DFT results

compound & case & method & remark & shortest distance from the molecule's Ru to the surface's Ir [Å] & shortest distance from the molecule's C to the surface's Ir [Å] & percentage elongation of the most stretched Ru-C bond of the adsorbate [%] & net molecular charge in the adsorbed state (Bader partitioning) [e] \\
\hline
clean iridium (111) surface & bis(cyclopentadienyl)ruthenium adsorbed, lateral cell area: 1.02 nm² & r2SCAN+rVV10 & crowded by its periodic images; the adsorbed molecule has a nearly broken bond & 2.49 & 2.10 & 109 & 0.16 \\